Computed values

We ran r²SCAN+rVV10 on KCeCuTe3 [Cmcm] and found that its magnitude of the Cu quadrupole coupling constant is 1.19 MHz and its maximum copper nuclear quadrupole resonance (NQR) frequency is 0.627 MHz.
When SrMg3GeN4 [I41/a] is calculated with DFT (r2SCAN), the magnitude of the Ge quadrupole coupling constant is 20.6 MHz and the maximum germanium nuclear quadrupole resonance (NQR) frequency is 3.40 MHz.
When Tl2PbZrTe4 [C2/c] is calculated with r²SCAN+rVV10, the magnitude of the Zr quadrupole coupling constant is 3.58 MHz and the maximum zirconium nuclear quadrupole resonance (NQR) frequency is 0.950 MHz.
We ran r²SCAN+rVV10 on VSe4Br [C2/c] and found that its magnitude of the Br quadrupole coupling constant is 149 MHz and its maximum bromine nuclear quadrupole resonance (NQR) frequency is 74.9 MHz.
We ran DFT (r2SCAN) on LaScPt2Zn [I-4m2] and found that its magnitude of the Sc quadrupole coupling constant is 6.43 MHz, its maximum scandium nuclear quadrupole resonance (NQR) frequency is 1.38 MHz, its Vzz(Zn) is -1.19 ×10²¹ V/m², its EFG asymmetry (Zn) is 0.00, its magnitude of the Zn quadrupole coupling constant is 3.51 MHz and its maximum zinc nuclear quadrupole resonance (NQR) frequency is 1.05 MHz.
We ran DFT (r2SCAN) on ScInO3 [Pnma] and found that its magnitude of the In quadrupole coupling constant is 239 MHz and its maximum indium nuclear quadrupole resonance (NQR) frequency is 39.4 MHz.
When CaGaSn [P3m1] is calculated with DFT (r2SCAN), the magnitude of the Ga quadrupole coupling constant is 15.7 MHz, the maximum gallium nuclear quadrupole resonance (NQR) frequency is 7.86 MHz, the Vzz(Sn) is 0.82 ×10²¹ V/m² and the EFG asymmetry (Sn) is 0.00.
We ran DFT (r2SCAN) on La2NiPt3As4 [P-4m2] and found that its magnitude of the Ni quadrupole coupling constant is 1.99 MHz and its maximum nickel nuclear quadrupole resonance (NQR) frequency is 0.997 MHz.
We ran DFT (r2SCAN) on LaZn2Sn2 [I4/mmm] and found that its magnitude of the Zn quadrupole coupling constant is 8.12 MHz, its maximum zinc nuclear quadrupole resonance (NQR) frequency is 2.44 MHz, its Vzz(Sn) is -17.0 ×10²¹ V/m² and its EFG asymmetry (Sn) is 0.00.
When La2AlCrS6 [P21/c] is calculated with DFT (r2SCAN), the magnitude of the Al quadrupole coupling constant is 3.53 MHz, the maximum aluminum nuclear quadrupole resonance (NQR) frequency is 1.00 MHz, the Vzz(Cr) is 2.27 ×10²¹ V/m², the EFG asymmetry (Cr) is 0.25, the magnitude of the Cr quadrupole coupling constant is 8.22 MHz and the maximum chromium nuclear quadrupole resonance (NQR) frequency is 4.15 MHz.
We ran r²SCAN+rVV10 on Rb2La2PaS6 [C2/m] and found that its magnitude of the La quadrupole coupling constant is 40.3 MHz and its maximum lanthanum nuclear quadrupole resonance (NQR) frequency is 8.64 MHz.
When VC10N2H8F3 [I222] is calculated with r²SCAN+rVV10, the magnitude of the V quadrupole coupling constant is 12.9 MHz and the maximum vanadium nuclear quadrupole resonance (NQR) frequency is 2.51 MHz.